{"formula": "unsupported 8-cation-layer (011) slab cleaved from ferroelectric o-ZrO₂ (Pca21)", "case": "polar direction c, 38 Å² surface cell with 1 H⁺ attached to the negative face and 1 NH₂⁻ to the positive face", "xc": "PBEsol on r²SCAN+rVV10 geometries", "remark": "not checked against measurements; the bare film is only metastable", "energy of reaction of the pristine film with NH₃, per charge pair formed on its faces (negative if exothermic) [eV]": -1.808}
{"formula": "isolated slab with 6 metal-atom layers built from bulk P42/nmc Hf₀.₅Zr₀.₅O₂ in the (110) orientation", "case": "indices defined for lattice constants 3.6, 3.6, 5.2 Å, hafnium and zirconium occupying alternate planes, double-sided adsorption with 2 H₂O per side in a 26 Å² cell", "xc": "HSE06 on r²SCAN+rVV10 geometries", "remark": "the same calculation in r2SCAN+rVV10 missed its lab check; the bare film is only metastable; it may have no barrier to the lower form; only metastable", "total-energy change on adsorption per H₂O added to the pristine slab (negative if stabilizing) [eV]": -1.588}
{"formula": "unsupported 6-cation-layer (001) slab cleaved from ferroelectric o-HfO₂ (Pca21)", "case": "polar direction [001], H₂O taken up on top and bottom (1 each per 26 Å² cell), faces identified by the polarization of the freshly cut slab", "xc": "HSE06 on r²SCAN+rVV10 geometries", "remark": "the same calculation in r2SCAN+rVV10 missed its lab check; the film left that phase as it relaxed, and what it became depends on the search; rough, as the bare film leaves this phase", "total-energy change on adsorption per H₂O added to the pristine slab (negative if stabilizing) [eV]": -1.583}